First-principles data

formula; functional; remark; energy relative to the bulk wurtzite (P63mc) phase [meV per cation]
bulk rock salt (Fm-3m) ZnO; LDA on r2SCAN+rVV10 geometries; not checked against measurements; 216.6